Calculated properties

formula, case, theory, remark, result
splitting of adsorbed SiHCl₃ into adsorbed SiCl₃ and one hydrogen adatom on Si-terminated TaSi₂(101̄2) with silicon predeposited at an areal density of 7.9 atoms/nm², 1.53 nm² surface supercell, harmonic transition-state theory on r2SCAN+rVV10//rev-vdW-DF2, the same calculation in rev-vdW-DF2 missed its lab check on clean surfaces' barriers, "log10 of the forward rate constant in s⁻¹ (200 °C) 5.6; log10 of the forward rate constant in s⁻¹ (300 °C) 6.7; log10 of the forward rate constant in s⁻¹ (400 °C) 7.4; log10 of the backward rate constant in s⁻¹ (300 °C, per site at unit coverages) 4.9; log10 of the reaction probability per collision from the gas (300 °C) -5.4"
bare Cu(111) surface, "surface Cu atom (bonded to H and 9 Cu, and to B of the adsorbate; 0.1 Å above the adsorbate-free surface's top heavy atom) beside the adsorbed product of the step B2H6 → H* + B2H5* (B2H6 dissociates at its B-H bond), areal coverage of 1.14 per square nanometer", r2SCAN ΔSCF on r2SCAN+rVV10 geometries, "its lab check passed, but had no case like this; the product may have lower forms", "core-level Cu 2p3/2 binding energy (from the Fermi level, calibrated to one measured line) 932.86 eV; core-level Cu 2p3/2 binding-energy shift (relative to the substrate's own line) 0.06 eV; initial-state part of the Cu 2p3/2 shift (relative to the substrate's own line) 0.15 eV; final-state (screening) part of the Cu 2p3/2 shift (relative to the substrate's own line) -0.09 eV"
OH-terminated anatase TiO₂(001) (4.7 terminal OH nm⁻²), "O atom (bonded to Mo, and to Ti of the surface) of intact adsorbed MoO2Cl2, areal coverage of 0.78 per square nanometer", PBEsol ΔSCF on r2SCAN+rVV10 geometries, "its lab check passed, but had no case like this; the real surface's full reconstruction is left out", "core-level O 1s binding energy (from the vacuum level of the adsorbate-free surface, calibrated to one measured line) 536.86 eV; core-level O 1s binding-energy shift (relative to the substrate's own line) 1.18 eV"
gaseous HfF(NH3), name: amminefluorohafnium, G0W0@ωB97X-D3(BJ)//ωB97X-D3(BJ), not checked against measurements, "binding energy of occupied level 1 (counted from the highest, with levels of like energy grouped) 5.5 eV; binding energy of occupied level 2 (counted from the highest, with levels of like energy grouped) 5.9 eV; binding energy of occupied level 3 (counted from the highest, with levels of like energy grouped) 6.6 eV; binding energy of occupied level 4 (counted from the highest, with levels of like energy grouped) 13.5 eV; binding energy of occupied level 5 (counted from the highest, with levels of like energy grouped) 15.0 eV; binding energy of occupied level 6 (counted from the highest, with levels of like energy grouped) 18.9 eV"